Computed values

Fe2Se3S (Pc) by HSE06 hybrid DFT -> calculated least direct gap 2.12 eV
In₆RuSi₂O₈ (Fm3̄m) by r²SCANh -> calculated least direct gap 1.26 eV, calculated band gap with spin-orbit coupling 0.97 eV, density 6.49 g/cm³, energy above competing phases 166 meV/atom